formula, space group, case, method, O vacancy formation energy with RPA correction [eV]
CdGeTeO6, "P312, trigonal", V_O^0 center, r2SCAN with the RPA's correction, 3.17
Y2MgPdO6, P21/c, neutral O vacancy, r2SCAN with the RPA's correction, 3.14